B3 BeS, at 9 GPa | WC | hole conductivity effective mass (directional harmonic mean): 0.437 m_e
HgBe₂S₃ (P3m1) | DFT (LDA) | hole conductivity effective mass (directional harmonic mean): 0.517 m_e
delafossite InCuO₂ (R3̄m) | r²SCAN+D3(BJ) (remark: doubtful) | hole conductivity effective mass (directional harmonic mean): 3.180 m_e
calcite-type ScBO₃, at 3 GPa | DFT-r2SCAN (remark: doubtful) | hole conductivity effective mass (directional harmonic mean): 1.725 m_e